Formula  Space group  Method  Near-Fermi-level density of states (DOS, window half-width ≈ 0.4 eV) [states/eV per atom]
In4AuAlAs5P  Cm  DFT (PBE)  0.301